Simulation summary

The reaction Si-N + NH3 → Si-NH2 + H-N of one molecule with one Si-N bond in glassy Si₂N₂O (single 1.79 Å bond picked for low TS energy, attacked Si 4-fold coordinated by N, leaving N 3-fold coordinated by Si with its other bonds at 93° and 156° to this one) was studied in transition-state theory on r2SCAN+rVV10 (remark: not checked against measurements; a learned potential made the glass; no tunnelling or back reaction), where its common logarithm of the preexponential factor A in s⁻¹ (T = 900 °C, zero-point contribution included) equals 13.2.
Within transition-state theory on r2SCAN+rVV10, the reaction Si-C + NH3 → Si-NH2 + H-C of one molecule with one Si-C bond in a-SiC:H with 42 at.% H (modeled as Si₄₀C₄₄H₆₀) (at one typical 1.9 Å bond of the attacked SiC4 unit, leaving-group C attached to 2 H and 2 Si, its other bonds at 106°, 108° and 109° to this one) (remark: not checked against measurements; the glass is a bond-switching model; no tunnelling or back reaction) is found to have a common logarithm of the preexponential factor A in s⁻¹ (T = 25 °C, zero-point contribution included) of 13.5, a log10 rate coefficient (s⁻¹, molecule already at the bond, 400 °C) of -14.6, a log10 per-bond rate (s⁻¹, equilibrated with 1 bar of gas, 400 °C) of -22.4, a common logarithm of the preexponential factor A in s⁻¹ (T = 400 °C, zero-point contribution included) of 12.8, a log10 rate coefficient (s⁻¹, molecule already at the bond, 900 °C) of -3.1 and a log10 per-bond rate (s⁻¹, equilibrated with 1 bar of gas, 900 °C) of -10.5.